Q: What does LAK on r²SCAN geometries give for a Ga atom (bonded to 5 O; to 4 O without the defect; 3.75 Å from the defect) at interstitial H (charge +1; as a hydroxyl; nearest metals Ga at 2.4 Å, Ga at 2.5 Å, Ga at 2.5 Å, Ga at 2.7 Å and Ga at 2.8 Å) in amorphous-phase Ga₂O₃ (remark: such values missed their lab check; a learned potential made the glass)?
A: The ⁷¹Ga quadrupolar coupling constant C_Q is 12.4 MHz.

Task: estimate the LAK on r²SCAN geometries result for a Ga atom (bonded to 4 O; 2.72 Å from the defect) at an O vacancy (charge 0; the missing O was bonded to 1 In, 1 Ga and 1 Zn; nearest metals In at 1.5 Å, Zn at 1.7 Å, Ga at 2.7 Å, Zn at 2.9 Å and Zn at 3.5 Å) in amorphous InGaZnO4 of low density (4.75 g/cm³) (remark: such values missed their lab check; a learned potential made the glass; includes a lasting rearrangement of the glass).
Answer: ⁷¹Ga quadrupolar coupling constant C_Q 26.4 MHz

Task: estimate the LAK on r²SCAN geometries result for a Ga atom (bonded to 4 O; 3.26 Å from the defect) at an O vacancy (charge 0; the missing O was bonded to 3 Ga; nearest metals Ga at 1.4 Å, Ga at 1.6 Å, Ga at 3.3 Å, Zn at 3.3 Å and Zn at 3.3 Å) in a-InGaZnO (In:Ga:Zn = 1:3:2) (remark: such values missed their lab check; a learned potential made the glass).
Answer: ⁷¹Ga quadrupolar coupling constant C_Q -9.7 MHz

Q: What does HSE06 on r²SCAN geometries give for a Ga atom (bonded to 4 O at 1.85 to 1.90 Å) in a-InGaZnO (In:Ga:Zn = 1:1:2) (no defects, quench #6) (remark: such values missed their lab check; a learned potential made the glass)?
A: The ⁷¹Ga quadrupolar coupling constant C_Q is 32.4 MHz.

Task: estimate the r2SCAN result for a Ga atom (bonded to 4 O; 3.99 Å from the defect) at interstitial H (charge -1; as H on metal; nearest metals In at 1.8 Å, Ga at 2.7 Å, In at 2.9 Å, Ga at 3.3 Å and Ga at 3.7 Å) in amorphous In-Ga-Zn oxide (In:Ga:Zn = 2:2:1) (remark: such values missed their lab check; a learned potential made the glass; usually not the lowest form at this charge; includes a lasting rearrangement of the glass).
Answer: ⁷¹Ga quadrupolar coupling constant C_Q 16.0 MHz and quadrupolar asymmetry parameter ηQ 0.60